Simulation summary

CH<sub>3</sub>CH<sub>2</sub>CH<sub>2</sub>CH<sub>2</sub>* → CH<sub>3</sub>CH<sub>2</sub>CHCH<sub>2</sub>* + H* on Ir(111); harmonic transition-state theory on rev-vdW-DF2 (remark: this method missed its lab check on barriers); log₁₀ of the forward rate constant k<sub>f</sub> (s⁻¹) at 200 °C: 9.1; log₁₀ of the forward rate constant k<sub>f</sub> (s⁻¹) at 300 °C: 9.8; log₁₀ of the forward rate constant k<sub>f</sub> (s⁻¹) at 400 °C: 10.3; log10 of the reverse rate coefficient in s⁻¹ per surface site at 300 °C, for unit coverages of the reacting species: 6.9
MoF<sub>2</sub>(ad) → MoF(ad) + F(ad) on β-Mo<sub>2</sub>N(001) (Mo/N-terminated); harmonic transition-state theory on optB88-vdW//rev-vdW-DF2 (remark: the same calculation in rev-vdW-DF2 missed its lab check on barriers); log₁₀ of the forward rate constant k<sub>f</sub> (s⁻¹) at 200 °C: 6.0; log₁₀ of the forward rate constant k<sub>f</sub> (s⁻¹) at 300 °C: 7.3; log₁₀ of the forward rate constant k<sub>f</sub> (s⁻¹) at 400 °C: 8.3; log10 of the reverse rate coefficient in s⁻¹ per surface site at 300 °C, for unit coverages of the reacting species: 8.7
reaction Ti(NH2)CpCl* → TiCp(NH)Cl* + H* on N/Ti-terminated TiN(100); harmonic transition-state theory on optB88-vdW//rev-vdW-DF2 (remark: the same calculation in rev-vdW-DF2 missed its lab check on barriers); log₁₀ of the forward rate constant k<sub>f</sub> (s⁻¹) at 200 °C: 2.5; log₁₀ of the forward rate constant k<sub>f</sub> (s⁻¹) at 300 °C: 4.3; log₁₀ of the forward rate constant k<sub>f</sub> (s⁻¹) at 400 °C: 5.5; log10 of the reverse rate coefficient in s⁻¹ per surface site at 300 °C, for unit coverages of the reacting species: 6.5
CH<sub>2</sub>C(O)CHC(CH<sub>2</sub>)O + O → CH<sub>2</sub>C(O)CHC(CH)O + OH reaction with all species adsorbed on Rh(111); harmonic transition-state theory on rev-vdW-DF2 (remark: this method missed its lab check on barriers); 200 °C forward rate constant per site at unit coverages, log10(k/s⁻¹): -3.3; 300 °C forward rate constant per site at unit coverages, log10(k/s⁻¹): -0.4; 400 °C forward rate constant per site at unit coverages, log10(k/s⁻¹): 1.6; log10 of the reverse rate coefficient in s⁻¹ per surface site at 300 °C, for unit coverages of the reacting species: 5.2
reaction Ni(acac)2* + H* → Ni(acac)* + Hacac* on Si-terminated NiSi2(111), Hacac: acetylacetone (enol), acac: acetylacetonate; harmonic transition-state theory on r2SCAN+rVV10//rev-vdW-DF2 (remark: the same calculation in rev-vdW-DF2 missed its lab check on barriers; the path may rise further; only an estimate, as no saddle converged); 200 °C forward rate constant per site at unit coverages, log10(k/s⁻¹): -1.0; 300 °C forward rate constant per site at unit coverages, log10(k/s⁻¹): 1.0; 400 °C forward rate constant per site at unit coverages, log10(k/s⁻¹): 2.4; log10 of the reverse rate coefficient in s⁻¹ per surface site at 300 °C, for unit coverages of the reacting species: -5.1
the reaction SiH2I2* → SiH2I* + I* on Mo(111); harmonic transition-state theory on RPBE//rev-vdW-DF2 (remark: it probably has a faster way to split; no saddle, as the path falls straight to the products; a reactant or product has no intact minimum; further bonds break past the saddle); log₁₀ of the forward rate constant k<sub>f</sub> (s⁻¹) at 200 °C: 12.3; log₁₀ of the forward rate constant k<sub>f</sub> (s⁻¹) at 300 °C: 12.4; log₁₀ of the forward rate constant k<sub>f</sub> (s⁻¹) at 400 °C: 12.5; log10 of the reactive sticking coefficient at 300 °C: -2.2
SiFI* -> SiI* + F* on δ-Ni<sub>2</sub>Si(100) with Ni termination, in the b < a < c setting; harmonic transition-state theory on RPBE//rev-vdW-DF2 (remark: an adsorbate has partly split); log₁₀ of the forward rate constant k<sub>f</sub> (s⁻¹) at 200 °C: -1.8; log₁₀ of the forward rate constant k<sub>f</sub> (s⁻¹) at 300 °C: 0.7; log₁₀ of the forward rate constant k<sub>f</sub> (s⁻¹) at 400 °C: 2.5
Ru–CH<sub>3</sub>C(CH<sub>2</sub>)CC(CH<sub>2</sub>)CH<sub>3</sub> bond cleavage in adsorbed Ru(CH<sub>3</sub>C(CH<sub>2</sub>)CC(CH<sub>2</sub>)CH<sub>3</sub>) on Ru(10-11), with both fragments staying adsorbed; harmonic transition-state theory on optB88-vdW//rev-vdW-DF2 (remark: the same calculation in rev-vdW-DF2 missed its lab check on barriers; only an estimate, as no saddle converged); log₁₀ of the forward rate constant k<sub>f</sub> (s⁻¹) at 200 °C: 7.0; log₁₀ of the forward rate constant k<sub>f</sub> (s⁻¹) at 300 °C: 8.2; log₁₀ of the forward rate constant k<sub>f</sub> (s⁻¹) at 400 °C: 9.0; log10 of the reverse rate coefficient in s⁻¹ per surface site at 300 °C, for unit coverages of the reacting species: 4.6
*Al(C<sub>2</sub>H<sub>5</sub>)Cl<sub>2</sub> → *Al(C<sub>2</sub>H<sub>5</sub>)Cl + *Cl on the Al/Sc-terminated Al<sub>3</sub>Sc(111) facet; harmonic transition-state theory on rev-vdW-DF2 (remark: this method missed its lab check on barriers); log₁₀ of the forward rate constant k<sub>f</sub> (s⁻¹) at 200 °C: 12.0; log₁₀ of the forward rate constant k<sub>f</sub> (s⁻¹) at 300 °C: 12.2; log₁₀ of the forward rate constant k<sub>f</sub> (s⁻¹) at 400 °C: 12.3; log10 of the reverse rate coefficient in s⁻¹ per surface site at 300 °C, for unit coverages of the reacting species: 10.4; log10 of the reactive sticking coefficient at 300 °C: 0.0
BH<sub>2</sub>Cl* → BH<sub>2</sub>* + Cl* on W(110); harmonic transition-state theory on optB88-vdW//rev-vdW-DF2 (remark: the same calculation in rev-vdW-DF2 missed its lab check on barriers); log₁₀ of the forward rate constant k<sub>f</sub> (s⁻¹) at 200 °C: 11.5; log₁₀ of the forward rate constant k<sub>f</sub> (s⁻¹) at 300 °C: 11.8; log₁₀ of the forward rate constant k<sub>f</sub> (s⁻¹) at 400 °C: 12.0; log10 of the reverse rate coefficient in s⁻¹ per surface site at 300 °C, for unit coverages of the reacting species: 4.1; log10 of the reactive sticking coefficient at 300 °C: 0.0
decomposition AlH(CH<sub>3</sub>)Br* → Al(CH<sub>3</sub>)Br* + H* over Al-terminated γ-TiAl(110); harmonic transition-state theory on optB88-vdW//rev-vdW-DF2 (remark: the same calculation in rev-vdW-DF2 missed its lab check on barriers); log₁₀ of the forward rate constant k<sub>f</sub> (s⁻¹) at 200 °C: 13.0; log₁₀ of the forward rate constant k<sub>f</sub> (s⁻¹) at 300 °C: 13.1; log₁₀ of the forward rate constant k<sub>f</sub> (s⁻¹) at 400 °C: 13.1; log10 of the reverse rate coefficient in s⁻¹ per surface site at 300 °C, for unit coverages of the reacting species: 8.9; log10 of the reactive sticking coefficient at 300 °C: 0.0
the reaction Al(N(CH3)2)3* + RuCl2(CO)3* → Al(N(CH3)2)3Cl* + RuCl(CO)3* on Al-terminated RuAl(100); harmonic transition-state theory on rev-vdW-DF2 (remark: this method missed its lab check on barriers; close to its periodic image, so may depend on the cell's size; further bonds break past the saddle); 200 °C forward rate constant per site at unit coverages, log10(k/s⁻¹): 0.4; 300 °C forward rate constant per site at unit coverages, log10(k/s⁻¹): 2.3; 400 °C forward rate constant per site at unit coverages, log10(k/s⁻¹): 3.7; log10 of the reverse rate coefficient in s⁻¹ per surface site at 300 °C, for unit coverages of the reacting species: -3.4
CH<sub>3</sub>N(C)CH<sub>2</sub>CN(CH<sub>2</sub>)CH<sub>3</sub> + O → CH<sub>3</sub>N(C)CH<sub>2</sub>CN(CH)CH<sub>3</sub> + OH reaction with all species adsorbed on Ni(111); harmonic transition-state theory on RPBE//rev-vdW-DF2; 200 °C forward rate constant per site at unit coverages, log10(k/s⁻¹): 0.9; 300 °C forward rate constant per site at unit coverages, log10(k/s⁻¹): 3.1; 400 °C forward rate constant per site at unit coverages, log10(k/s⁻¹): 4.7; log10 of the reverse rate coefficient in s⁻¹ per surface site at 300 °C, for unit coverages of the reacting species: 3.6
BI<sub>3</sub>* → BI<sub>2</sub>* + I* on Cu(111); harmonic transition-state theory on RPBE//rev-vdW-DF2; log₁₀ of the forward rate constant k<sub>f</sub> (s⁻¹) at 200 °C: 12.5; log₁₀ of the forward rate constant k<sub>f</sub> (s⁻¹) at 300 °C: 12.5; log₁₀ of the forward rate constant k<sub>f</sub> (s⁻¹) at 400 °C: 12.5; log10 of the reverse rate coefficient in s⁻¹ per surface site at 300 °C, for unit coverages of the reacting species: 7.8; log10 of the reactive sticking coefficient at 300 °C: -1.4
Ti(CH<sub>2</sub>)(CH<sub>3</sub>)* → Ti(CH<sub>3</sub>)* + CH<sub>2</sub>* on Al-terminated Al<sub>3</sub>Ti(110); harmonic transition-state theory on rev-vdW-DF2 (remark: this method missed its lab check on barriers; the saddle has no imaginary mode on a rigid slab); log₁₀ of the forward rate constant k<sub>f</sub> (s⁻¹) at 200 °C: 3.7; log₁₀ of the forward rate constant k<sub>f</sub> (s⁻¹) at 300 °C: 5.6; log₁₀ of the forward rate constant k<sub>f</sub> (s⁻¹) at 400 °C: 6.9; log10 of the reverse rate coefficient in s⁻¹ per surface site at 300 °C, for unit coverages of the reacting species: 10.0
cyclo[CH(SiH<sub>3</sub>)CHCHCHCH]* → cyclo[CH(SiH<sub>2</sub>)CHCHCHCH]* + H* on Ru/Si-terminated CsCl-type RuSi(110); harmonic transition-state theory on r2SCAN+rVV10//rev-vdW-DF2 (remark: the same calculation in rev-vdW-DF2 missed its lab check on barriers; it probably has a faster way to split); log₁₀ of the forward rate constant k<sub>f</sub> (s⁻¹) at 200 °C: 10.3; log₁₀ of the forward rate constant k<sub>f</sub> (s⁻¹) at 300 °C: 10.8; log₁₀ of the forward rate constant k<sub>f</sub> (s⁻¹) at 400 °C: 11.2; log10 of the reverse rate coefficient in s⁻¹ per surface site at 300 °C, for unit coverages of the reacting species: 10.1; log10 of the reactive sticking coefficient at 300 °C: 0.0
forward step Al(N(CH<sub>3</sub>)<sub>2</sub>)* → Al* + N(CH<sub>3</sub>)<sub>2</sub>* on the mixed Al/Ni-terminated NiAl(110) surface; harmonic transition-state theory on rev-vdW-DF2 (remark: this method missed its lab check on barriers; the saddle has no imaginary mode on a rigid slab); log₁₀ of the forward rate constant k<sub>f</sub> (s⁻¹) at 200 °C: -0.8; log₁₀ of the forward rate constant k<sub>f</sub> (s⁻¹) at 300 °C: 1.5; log₁₀ of the forward rate constant k<sub>f</sub> (s⁻¹) at 400 °C: 3.0; log10 of the reverse rate coefficient in s⁻¹ per surface site at 300 °C, for unit coverages of the reacting species: 11.1
the reaction SiCH3* → CH3* + Si* on Si-terminated TaSi2(10-12); harmonic transition-state theory on rev-vdW-DF2 (remark: this method missed its lab check on barriers); log₁₀ of the forward rate constant k<sub>f</sub> (s⁻¹) at 200 °C: -4.2; log₁₀ of the forward rate constant k<sub>f</sub> (s⁻¹) at 300 °C: -1.3; log₁₀ of the forward rate constant k<sub>f</sub> (s⁻¹) at 400 °C: 0.8; log10 of the reverse rate coefficient in s⁻¹ per surface site at 300 °C, for unit coverages of the reacting species: 1.7
reaction cyclo[CH2CH2CH2CH2CH2CH2]* → cyclo[CH2CH2CH2CH2CH2CH]* + H* on Si-terminated TiSi(210) (axes b < c < a); harmonic transition-state theory on RPBE//rev-vdW-DF2 (remark: the reactant is unbound in this method, so this means little); log₁₀ of the forward rate constant k<sub>f</sub> (s⁻¹) at 200 °C: -1.2; log₁₀ of the forward rate constant k<sub>f</sub> (s⁻¹) at 300 °C: 1.2; log₁₀ of the forward rate constant k<sub>f</sub> (s⁻¹) at 400 °C: 2.9
reaction Co(tmeda)Cl2* + SiH3* → Co(tmeda)Cl* + SiH3Cl* on Si-terminated CoSi2(111), tmeda: tetramethylethylenediamine; harmonic transition-state theory on optB88-vdW//rev-vdW-DF2 (remark: the same calculation in rev-vdW-DF2 missed its lab check on barriers; only an estimate, as no saddle converged); 200 °C forward rate constant per site at unit coverages, log10(k/s⁻¹): 9.8; 300 °C forward rate constant per site at unit coverages, log10(k/s⁻¹): 9.9; 400 °C forward rate constant per site at unit coverages, log10(k/s⁻¹): 10.0; log10 of the reverse rate coefficient in s⁻¹ per surface site at 300 °C, for unit coverages of the reacting species: 10.1
the reaction Al(CH3CH(CH2)CH3)3* → Al(CH3CH(CH2)CH3)2* + CH3CH(CH2)CH3* on Al-terminated θ-CuAl2(001) precovered with 2.7 CH3CH(CH2)CH3 per nm², 1.83 nm² cell; harmonic transition-state theory on RPBE//rev-vdW-DF2 (remark: the layer rearranges into a higher form than its reference, and a lower one may exist; it may split as it lands; the search may have missed a lower arrangement of the layer; no saddle, as the path falls straight to the products; may be too fast, as any rise to the separated fragments isn't counted; the reactant is unbound in this method, so this means little); log₁₀ of the forward rate constant k<sub>f</sub> (s⁻¹) at 200 °C: 9.6; log₁₀ of the forward rate constant k<sub>f</sub> (s⁻¹) at 300 °C: 10.2; log₁₀ of the forward rate constant k<sub>f</sub> (s⁻¹) at 400 °C: 10.6
the reaction MoH* → Mo* + H* on Si-terminated hexagonal MoSi2(10-11); harmonic transition-state theory on optB88-vdW//rev-vdW-DF2 (remark: the same calculation in rev-vdW-DF2 missed its lab check on barriers; the barrier may be too low, as DFT didn't follow the whole path); log₁₀ of the forward rate constant k<sub>f</sub> (s⁻¹) at 200 °C: 8.3; log₁₀ of the forward rate constant k<sub>f</sub> (s⁻¹) at 300 °C: 9.1; log₁₀ of the forward rate constant k<sub>f</sub> (s⁻¹) at 400 °C: 9.7; log10 of the reverse rate coefficient in s⁻¹ per surface site at 300 °C, for unit coverages of the reacting species: 7.0
*CH<sub>3</sub>CH<sub>2</sub>CH<sub>3</sub> → *CH<sub>3</sub>CH<sub>2</sub>CH<sub>2</sub> + *H on the Ni/Si-terminated NiSi(111) facet; harmonic transition-state theory on RPBE//rev-vdW-DF2 (remark: the reactant is unbound in this method, so this means little); log₁₀ of the forward rate constant k<sub>f</sub> (s⁻¹) at 200 °C: -0.5; log₁₀ of the forward rate constant k<sub>f</sub> (s⁻¹) at 300 °C: 1.6; log₁₀ of the forward rate constant k<sub>f</sub> (s⁻¹) at 400 °C: 3.2
reaction SiN(CH3)2* + H* → HN(CH3)2* + Si* on Si-terminated C49-TiSi2(021) (axes a < c < b); harmonic transition-state theory on rev-vdW-DF2 (remark: this method missed its lab check on barriers; the saddle is only one stage's, and another may be higher; DFT didn't follow the whole path); 200 °C forward rate constant per site at unit coverages, log10(k/s⁻¹): -1.9; 300 °C forward rate constant per site at unit coverages, log10(k/s⁻¹): 0.7; 400 °C forward rate constant per site at unit coverages, log10(k/s⁻¹): 2.5; log10 of the reverse rate coefficient in s⁻¹ per surface site at 300 °C, for unit coverages of the reacting species: 6.0